Computed values

Compound; Space group; Case; Functional; Result
(11-20) BaCaIrGa surface; No. 160; thickness t = 8.6 Å; r2SCAN+D3(BJ)-ATM+SOC; DOS within ~0.2 eV of EF 0.624 states/eV per atom
Ca2TaPt3Si4; P-4m2; neutral Ta vacancy, 40-atom cell, from the pure elements; r2SCAN+rVV10+SOC; defect formation energy 1.7 eV